DFT results

An As substitutional on C in Si₂GeC (space group P6₃mc, no. 186) (1 out of 8) was studied in PBE, where its cell length a equals 3.567 Å, its cell length c equals 11.89 Å, its mean distance between the dopant and its 4 nearest neighbours equals 2.445 Å and its ΔV_atom/V_atom equals 5.760 %.
ThRu₂Ge₂ (space group I4/mmm, no. 139) was studied in r2SCAN, where its cell length a equals 4.286 Å and its cell length c equals 9.924 Å.